Compound	Space group	System	Theory	Maximum distance from Br to its first-shell neighbors [Å]	Mean transverse strain ε_trans [%]
Rb₂ZrCl₂Br₄	C2/m, #12	+2% uniaxial strain along [010]	r²SCAN	2.650	-0.459